At the r2SCAN+rVV10 level, initially clean Cu(100) after adsorption of 1.0 Br atoms per nm² (periodic surface cell, 1.01 nm² in area) (remark: this method missed its lab check on level shifts) shows a work function (WF) of 4.64 eV and a modification-induced work function change, ΔΦ of 0.05 eV.
At the rev-vdW-DF2 level, SiH-covered Si-terminated tetragonal WSi2(112) (slab area 1.24 × 10⁻¹⁴ cm² per cell) (remark: the surface itself rearranges; lies above a mixture of thinner and denser layers in rev-vdW-DF2; may be far too high, as forms that rebuild the surface were set aside) shows an electron work function at a surface coverage of 7.2 nm⁻² of 4.29 eV and a mean Bader partial charge summed over each adsorbate, at 7.2 adsorbates per square nanometer of -0.02 e.
According to rev-vdW-DF2, atomic Al on the Al/Ni-terminated NiAl(110) surface (slab area 0.94 × 10⁻¹⁴ cm² per cell) (remark: lies above a mixture of thinner and denser layers in rev-vdW-DF2) has an electron work function at a surface coverage of 10.7 nm⁻² of 4.60 eV and a mean Bader partial charge summed over each adsorbate, at 10.7 adsorbates per square nanometer of 0.35 e.
At the r2SCAN level, a freestanding (111) thin film (t = 2.37 nm) of silver in No. 225 (number of atomic layers N = 10) (remark: this method missed its lab check on elements' work functions) shows a WF of 4.33 eV.
At the PBEsol on rescaled r2SCAN geometries level, a freestanding (001) thin film (t = 1.18 nm) of niobium arsenide in No. 109 (thickness: 8 atomic layers, surfaces: nonequivalent, top termination: Nb) (remark: this method missed its lab check on elements' work functions) shows a mean work function φ (upper and lower surfaces) of 4.47 eV.
According to RPBE on rescaled r2SCAN geometries, a freestanding (111) thin film (t = 0.4 nm) of zirconium nitride in No. 225 (3-layer slab, Zr-terminated on both sides) (remark: this method missed its lab check on elements' work functions) has a WF of 4.21 eV.
According to rev-vdW-DF2, an adsorbate layer of CN on RuAl(100) with Al termination (slab area 1.07 × 10⁻¹⁴ cm² per cell) (remark: the surface itself rearranges; at best metastable in rev-vdW-DF2; may be far too high, as forms that rebuild the surface were set aside) has an electron work function at a surface coverage of 11.2 nm⁻² of 6.95 eV and a mean Bader partial charge summed over each adsorbate, at 11.2 adsorbates per square nanometer of -1.10 e.
At the rev-vdW-DF2//r2SCAN+rVV10 level, the bare (100) facet of TiN (periodic surface cell, 0.71 nm² in area) shows a work function (WF) of 3.19 eV.
According to r2SCAN+rVV10, epitaxial Os strained to the in-plane lattice of Cu(110) (3 ML film) has a work function (WF) of 4.95 eV, a minimum first-layer–substrate Cu distance of 2.63 Å, a Bader atomic charge averaged over the first layer of -0.10 e, a surface-layer spin moment per atom, magnitude, from Hirshfeld analysis of 0.00 Bohr magnetons and a d-band center of the topmost atomic layer (EF = 0) of -1.81 eV.
At the rev-vdW-DF2 level, individual Ta atom on a free-standing 1H-TaS2 monolayer in which O occupies one S site of the upper S plane (at its adsorption site for approach from above, sheet supercell of 48 atoms) shows a Φ (atom side) of 5.39 eV.
At the rev-vdW-DF2 level, Me-amd-covered Ru(10-11) (1.59 nm² cell, Me-amd: N,N'-dimethylacetamidinate) (remark: at best metastable in rev-vdW-DF2; a forced packing, past saturation) shows an electron work function at a surface coverage of 5.0 nm⁻² of 2.17 eV and a mean Bader partial charge summed over each adsorbate, at 5.0 adsorbates per square nanometer of -0.49 e.
According to r2SCAN+rVV10, epitaxial Nb strained to the in-plane lattice of Pt(100) (2 ML film) (remark: the program warned about an electronic state) has a work function (WF) of 4.73 eV, a minimum first-layer–substrate Pt distance of 2.81 Å, a Bader atomic charge averaged over the first layer of 0.73 e, a surface-layer spin moment per atom, magnitude, from Hirshfeld analysis of 0.00 Bohr magnetons and a d-band center of the topmost atomic layer (EF = 0) of 0.94 eV.
According to rev-vdW-DF2, molybdenum (110) substrate carrying an adsorbed layer of atomic zinc (slab area 1.12 × 10⁻¹⁴ cm² per cell) (remark: lies above a mixture of thinner and denser layers in rev-vdW-DF2) has an electron work function at a surface coverage of 2.7 nm⁻² of 4.53 eV, a mean Bader partial charge summed over each adsorbate, at 2.7 adsorbates per square nanometer of -0.09 e, an electron work function at a surface coverage of 5.3 nm⁻² of 4.42 eV, a mean Bader partial charge summed over each adsorbate, at 5.3 adsorbates per square nanometer of -0.09 e, an electron work function at a surface coverage of 8.0 nm⁻² of 4.38 eV and a mean Bader partial charge summed over each adsorbate, at 8.0 adsorbates per square nanometer of -0.09 e.
According to rev-vdW-DF2, an adsorbate layer of (CH3)3CN on Mo3Si(110) with Si termination (slab area 2.03 × 10⁻¹⁴ cm² per cell) (remark: the surface itself rearranges; a forced packing, past saturation; may be far too high, as forms that rebuild the surface were set aside) has an electron work function at a surface coverage of 4.9 nm⁻² of 3.32 eV and a mean Bader partial charge summed over each adsorbate, at 4.9 adsorbates per square nanometer of -1.09 e.
At the r2SCAN level, a freestanding (0001) thin film (t = 1.28 nm) of tungsten carbide in No. 187 (9-layer slab, W-terminated on both sides) (remark: this method missed its lab check on elements' work functions) shows a WF of 5.12 eV.
At the rev-vdW-DF2 level, CO/W(110) (slab area 1.14 × 10⁻¹⁴ cm² per cell) shows an electron work function at a surface coverage of 0.9 nm⁻² of 5.18 eV, a mean Bader partial charge summed over each adsorbate, at 0.9 adsorbates per square nanometer of -1.06 e, an electron work function at a surface coverage of 3.5 nm⁻² of 5.58 eV, a mean Bader partial charge summed over each adsorbate, at 3.5 adsorbates per square nanometer of -1.09 e, an electron work function at a surface coverage of 5.3 nm⁻² of 5.96 eV and a mean Bader partial charge summed over each adsorbate, at 5.3 adsorbates per square nanometer of -0.72 e.
According to r2SCAN+rVV10, pseudomorphic Mo on Rh(100) (1 monolayer) has a work function (WF) of 5.05 eV, a minimum first-layer–substrate Rh distance of 2.69 Å, a Bader atomic charge averaged over the first layer of 0.32 e, a surface-layer spin moment per atom, magnitude, from Hirshfeld analysis of 0.00 Bohr magnetons and a d-band center of the topmost atomic layer (EF = 0) of -0.24 eV.
At the rev-vdW-DF2 level, an N,N'-dimethylacetamidinate (Me-amd) adlayer on Al/Co-terminated CoAl(110) (1.6 nm² cell, Me-amd: N,N'-dimethylacetamidinate) (remark: the surface itself rearranges; a forced packing, past saturation; the program warned about an electronic state) shows an electron work function at a surface coverage of 4.4 nm⁻² of 2.58 eV and a mean Bader partial charge summed over each adsorbate, at 4.4 adsorbates per square nanometer of -0.75 e.
At the RPBE on rescaled r2SCAN geometries level, a free-standing 1.76 nm thick (111) film of Rh in Fm-3m (8 atomic layers) (remark: this method missed its lab check on elements' work functions; the relaxation wasn't fully converged) shows a WF of 4.97 eV.
At the rev-vdW-DF2 level, layer of N adatoms on the (110) surface of RhAl with mixed Al-Rh termination (slab area 1.01 × 10⁻¹⁴ cm² per cell) shows an electron work function at a surface coverage of 1.0 nm⁻² of 5.02 eV, a mean Bader partial charge summed over each adsorbate, at 1.0 adsorbates per square nanometer of -1.73 e, an electron work function at a surface coverage of 4.0 nm⁻² of 5.21 eV and a mean Bader partial charge summed over each adsorbate, at 4.0 adsorbates per square nanometer of -1.73 e.
According to rev-vdW-DF2, an adlayer of atomic Si on Si/Ti-terminated Ti5Si3(0001) (1.44 nm² cell) (remark: lies above a mixture of thinner and denser layers in rev-vdW-DF2; the program warned about an electronic state) has an electron work function at a surface coverage of 8.3 nm⁻² of 5.01 eV, a mean Bader partial charge summed over each adsorbate, at 8.3 adsorbates per square nanometer of -0.25 e, an electron work function at a surface coverage of 10.4 nm⁻² of 4.86 eV, a mean Bader partial charge summed over each adsorbate, at 10.4 adsorbates per square nanometer of -0.21 e, an electron work function at a surface coverage of 12.5 nm⁻² of 4.68 eV and a mean Bader partial charge summed over each adsorbate, at 12.5 adsorbates per square nanometer of -0.19 e.
According to RPBE on rescaled r2SCAN geometries, an isolated [100] wire in vacuum, 0.57 nm in diameter, of ruthenium monosilicide in No. 221 (wire stoichiometry Ru3Si3, 6 atoms in the 1D unit cell) (remark: this method missed its lab check on elements' work functions) has a WF of 4.03 eV.
At the rev-vdW-DF2 level, an adlayer of CH3C on Hf/N-terminated HfN(100) (1.03 nm² cell) (remark: the program warned about an electronic state) shows an electron work function at a surface coverage of 1.0 nm⁻² of 2.94 eV, a mean Bader partial charge summed over each adsorbate, at 1.0 adsorbates per square nanometer of -0.59 e, an electron work function at a surface coverage of 1.9 nm⁻² of 3.00 eV, a mean Bader partial charge summed over each adsorbate, at 1.9 adsorbates per square nanometer of -0.57 e, an electron work function at a surface coverage of 2.9 nm⁻² of 3.03 eV and a mean Bader partial charge summed over each adsorbate, at 2.9 adsorbates per square nanometer of -0.57 e.
According to rev-vdW-DF2, free-standing monolayer 1H-NbS2 with two S vacancies, one in each face and as close as they can be (in a periodic sheet of 46 atoms) has a work function of 6.10 eV.
At the rev-vdW-DF2 level, an adlayer of OH on Al-terminated θ-CuAl2(001) (1.46 nm² cell) shows an electron work function at a surface coverage of 0.7 nm⁻² of 3.85 eV and a mean Bader partial charge summed over each adsorbate, at 0.7 adsorbates per square nanometer of -0.97 e.
At the RPBE on rescaled r2SCAN geometries level, a free-standing 0.82 nm diameter [110] nanowire of MoSi2 in I4/mmm (18 atoms per repeat, as Mo6Si12) (remark: this method missed its lab check on elements' work functions) shows a WF of 4.56 eV.
At the RPBE on rescaled r2SCAN geometries level, an isolated [2-1-10] wire in vacuum, 0.95 nm in diameter, of molybdenum phosphide in No. 187 (wire stoichiometry Mo8P8, 16 atoms in the 1D unit cell) (remark: this method missed its lab check on elements' work functions) shows a WF of 4.32 eV.
According to r2SCAN, a freestanding (111) thin film (t = 0.81 nm) of rhodium silicide in No. 198 (asymmetric slab of 12 atomic layers, Rh-terminated top surface cut 0.81 Å above the next Si layer) (remark: this method missed its lab check on elements' work functions) has a mean work function φ (upper and lower surfaces) of 4.88 eV.
According to rev-vdW-DF2, an adlayer of Cp on Si-terminated C54-TiSi2(111) (slab area 1.82 × 10⁻¹⁴ cm² per cell) (remark: the surface itself rearranges; at best metastable in rev-vdW-DF2) has an electron work function at a surface coverage of 5.5 nm⁻² of 4.30 eV and a mean Bader partial charge summed over each adsorbate, at 5.5 adsorbates per square nanometer of -0.60 e.
According to PBEsol on rescaled r2SCAN geometries, an isolated [110] wire in vacuum, 1 nm in diameter, of aluminum in No. 225 (14 atoms per unit cell) (remark: this method missed its lab check on elements' work functions) has a WF of 4.04 eV.
According to r2SCAN+rVV10, single Au atom on unsupported graphene with a six-carbon hole (one ring) functionalized with F, one per rim atom on all 6 rim atoms (as adsorbed, periodic sheet model with 72 atoms) has a Φ (atom side) of 4.49 eV.
According to rev-vdW-DF2, Cp/Co(0001) (slab area 1.33 × 10⁻¹⁴ cm² per cell) has an electron work function at a surface coverage of 3.0 nm⁻² of 3.59 eV and a mean Bader partial charge summed over each adsorbate, at 3.0 adsorbates per square nanometer of -0.60 e.